DFT results

Calculations on an unsupported 1.61-nm-thick nanosheet with (10-10) faces, made of TaSi₂ in P6₂22 (23 atomic layers, both faces Si-terminated and cut 0.66 Å above the next Si layer, 300 K, current along [1-210], by projection on atomic spheres) with r2SCAN meta-GGA yield a ballistic conductance projected onto layer 7 from the top (Si), normalised to the total of 1.1 %, a ballistic conductance projected onto layer 8 from the top (Si), normalised to the total of 1.0 %, a ballistic conductance projected onto layer 9 from the top (Ta), normalised to the total of 11.9 %, a ballistic conductance projected onto layer 10 from the top (Si), normalised to the total of 0.7 %, a ballistic conductance projected onto layer 11 from the top (Si), normalised to the total of 1.2 % and a ballistic conductance projected onto layer 12 from the top (Ta), normalised to the total of 7.8 %.

Calculations on a free-standing 1.28 nm thick (0001) film of WC in P-6m2 (9 atomic layers, both faces W-terminated, with 6.8 Cl atoms/nm² adsorbed in an ordered layer on the top face, 300 K, current along [11-20], by projection on atomic spheres) with r2SCAN meta-GGA (remark: the adsorbed atoms are so close that they probably repel and overlap) yield a ballistic conductance projected onto layer 6 from the top (C), normalised to the total of 0.4 %, a ballistic conductance projected onto layer 7 from the top (W), normalised to the total of 10.8 %, a ballistic conductance projected onto layer 8 from the top (C), normalised to the total of 3.2 % and a ballistic conductance projected onto layer 9 from the top (W), normalised to the total of 30.4 %.

Calculations on a free-standing 0.79 nm thick (0001) film of Co in P63/mmc (4 atomic layers, with 9.6 O atoms/nm² adsorbed in an ordered layer on the top face, 300 K, current along [11-20], by projection on atomic spheres) with DFT (PBEsol) yield a ballistic conductance fraction on the O adatoms of 2.8 %, a fraction of the ballistic conductance carried by layer 1 from the top of 26.7 %, a fraction of the ballistic conductance carried by layer 2 from the top of 23.3 %, a fraction of the ballistic conductance carried by layer 3 from the top of 21.0 % and a fraction of the ballistic conductance carried by layer 4 from the top of 26.2 %.

Calculations on a freestanding nanowire (growth direction [100], diameter 2.03 nm) of TiSi₂ in Fddd (with a the shortest axis and c the longest, 111 atoms per repeat, as Ti37Si74, 300 K, current along the wire, by projection on atomic spheres) with r2SCAN meta-GGA yield a G_undercoordinated/G_total (ballistic) of 58.0 %.

With r2SCAN meta-GGA, we obtain for a freestanding nanowire (growth direction [100], diameter 1.28 nm) of TiAl in P4/mmm (indices of the four-atom cell, 32 atoms per repeat, as Al16Ti16, 300 K, current along the wire, by projection on atomic spheres) (remark: magnetic here, unlike the bulk, perhaps spuriously) a G_undercoordinated/G_total (ballistic) of 64.0 %.